| crystal | case | method | remark | isotropic ¹⁷O hyperfine coupling [MHz] | principal ¹⁷O hyperfine value (smallest in size) [MHz] | principal ¹⁷O hyperfine value (middle in size) [MHz] | principal ¹⁷O hyperfine value (largest in size) [MHz] |
|---|---|---|---|---|---|---|---|
| amorphous 2:1:3 indium-gallium-zinc oxide | O atom (neighbours Zn at 2.01 Å (which has 4 O), In at 2.18 Å (4 O), In at 2.22 Å (5 O), In at 2.25 Å (6 O); 3.3 Å from the defect) at an O vacancy (charge +1; the missing O was bonded to 2 In and 2 Zn; nearest metals Zn at 2.0 Å, In at 2.1 Å, In at 2.4 Å, Zn at 2.8 Å and In at 3.4 Å) | HSE06 on r²SCAN geometries | not checked against measurements; a learned potential made the glass; it may ionize in a larger cell; this form is never the stable one in HSE06 | -125 | -114 | -115 | -147 |
| amorphous indium-gallium oxide (2:1 In:Ga) | O atom (neighbours Ga at 1.84 Å (which has 3 O), Ga at 1.85 Å (4 O), In at 2.23 Å (5 O); 2.95 Å from the defect) at an O vacancy (charge +1; the missing O was bonded to 1 In and 2 Ga; nearest metals Ga at 1.8 Å, Ga at 2.1 Å, In at 2.3 Å, In at 3.1 Å and In at 3.5 Å) | LAK on r²SCAN geometries | not checked against measurements; a learned potential made the glass; it may ionize in a larger cell; this form is never the stable one in HSE06 | -50.1 | -40.5 | -40.6 | -69.2 |
| amorphous 1:2:1 indium-gallium-zinc oxide | O atom (neighbours Ga at 1.86 Å (which has 5 O), Zn at 1.96 Å (4 O), In at 2.29 Å (5 O); H at 2.18 Å; 2.18 Å from the defect) at interstitial H (charge 0; as H on metal; nearest metals Zn at 1.9 Å, Ga at 2.7 Å, Ga at 3.0 Å, Ga at 3.2 Å and Zn at 3.4 Å) | LAK on r²SCAN geometries | a learned potential made the glass; the structure isn't a minimum in HSE06; this form is never the stable one in HSE06 | -77.0 | -49.0 | -49.0 | -132 |
| a-InGaZnO4 | O atom (neighbours Ga at 1.85 Å (which has 4 O), In at 2.12 Å (5 O), In at 2.19 Å (4 O); 3.22 Å from the defect) at an O vacancy (charge +1; the missing O was bonded to 1 In and 3 Zn; nearest metals Zn at 1.9 Å, Zn at 2.0 Å, In at 2.2 Å, Zn at 2.4 Å and Ga at 3.4 Å) | LAK on r²SCAN geometries | not checked against measurements; a learned potential made the glass; it may ionize in a larger cell; this form is never the stable one in HSE06 | -102 | -94.0 | -95.0 | -117 |
| amorphous Ga2O3 | O atom (neighbours Ga at 1.87 Å (which has 4 O), Ga at 1.92 Å (5 O), Ga at 1.99 Å (6 O); 2.27 Å from the defect) at an O vacancy holding one H (charge 0; as H on metal; the missing O was bonded to 4 Ga; nearest metals Ga at 1.6 Å, Ga at 2.0 Å, Ga at 2.2 Å, Ga at 2.2 Å and Ga at 3.3 Å) | HSE06 on r²SCAN geometries | not checked against measurements; a learned potential made the glass; it may ionize in a larger cell; this form is never the stable one in HSE06 | -38.5 | -29.6 | -30.1 | -55.9 |
| amorphous indium-zinc oxide (1:1 In:Zn) | O atom (neighbours Zn at 1.94 Å (which has 4 O), In at 2.05 Å (4 O), In at 2.15 Å (6 O), Zn at 2.42 Å (5 O); 2.96 Å from the defect) at an O vacancy (charge +1; the missing O was bonded to 3 In; nearest metals In at 2.2 Å, In at 2.2 Å, In at 2.4 Å, Zn at 3.2 Å and Zn at 3.4 Å) | HSE06 on r²SCAN geometries | not checked against measurements; a learned potential made the glass; it may ionize in a larger cell; this form is never the stable one in HSE06 | -59.3 | -49.9 | -50.1 | -78.0 |
| amorphous Ga-Zn oxide (Ga:Zn = 5:1) | O atom (neighbours Ga at 1.83 Å (which has 4 O), Zn at 1.91 Å (4 O), Ga at 1.91 Å (4 O); 2.11 Å from the defect) at an O vacancy (charge +1; the missing O was bonded to 2 Ga and 1 Zn; nearest metals Ga at 1.6 Å, Ga at 1.7 Å, Zn at 2.2 Å, Ga at 2.9 Å and Ga at 3.2 Å) | LAK on r²SCAN geometries | not checked against measurements; a learned potential made the glass; this form is never the stable one in HSE06 | -92.0 | -84.0 | -84.0 | -108 |
| amorphous 3:2:1 indium-gallium-zinc oxide | O atom (neighbours Zn at 1.98 Å (which has 4 O), In at 2.11 Å (6 O), In at 2.11 Å (6 O), In at 2.54 Å (7 O); 2.55 Å from the defect) at interstitial H (charge 0; as H on metal; nearest metals Zn at 1.7 Å, Zn at 2.3 Å, Ga at 2.9 Å, Ga at 3.2 Å and Ga at 3.3 Å) | LAK on r²SCAN geometries | a learned potential made the glass; the structure isn't a minimum in HSE06; this form is never the stable one in HSE06 | -56.8 | -39.1 | -39.3 | -92.1 |